BaMg (P4/mmm)
functional: DFT (PBEsol)
in-plane ρλ product: 17.69 10⁻¹⁶ Ω m²
ρ_0λ along c: 17.86 10⁻¹⁶ Ω m²